DFT results

We ran r²SCAN on interstitial platinum diffusion in WSi2 in I4/mmm, #139 and found that its Pt magnetic moment at the saddle point is 0.0 Bohr magnetons, its transition-state relaxation volume is 31.8 Å³, its shortest Pt–Si separation in the transition-state geometry is 2.26 Å and its shortest Pt–W separation in the transition-state geometry is 2.58 Å. We ran r²SCAN on Pt migration by the vacancy mechanism in Ti5Si3 in P63/mcm (on Ti's site, paired with a vacancy of Ti) (remark: a lower electronic state may exist) and found that its Pt magnetic moment at the saddle point is 0.0 Bohr magnetons, its transition-state relaxation volume is -1.1 Å³, its shortest Pt–Si separation in the transition-state geometry is 2.58 Å and its shortest Pt–Ti separation in the transition-state geometry is 2.60 Å. We ran r²SCAN on vacancy-assisted platinum migration in MoSi2 in I4/mmm, #139 (replacing molybdenum, with a molybdenum-site vacancy as its partner) and found that its Pt magnetic moment at the saddle point is 0.0 Bohr magnetons, its transition-state relaxation volume is 10.0 Å³, its shortest Pt–Si separation in the transition-state geometry is 2.49 Å and its shortest Pt–Mo separation in the transition-state geometry is 2.99 Å. We ran r²SCAN on Pt migration by the interstitial mechanism in TaSi2 in P6222 and found that its Pt magnetic moment at the saddle point is 0.0 Bohr magnetons, its transition-state relaxation volume is 23.1 Å³, its shortest Pt–Si separation in the transition-state geometry is 2.21 Å and its shortest Pt–Ta separation in the transition-state geometry is 2.62 Å. We ran r²SCAN on vacancy-assisted platinum migration in Ti2N in P42/mnm, #136 (replacing titanium, with a titanium-site vacancy as its partner) and found that its Pt magnetic moment in the lowest-energy configuration is 0.0 Bohr magnetons, its ΔV_rel (ground state) is -2.4 Å³ and its closest Pt-N contact in the lowest-energy structure is 2.07 Å.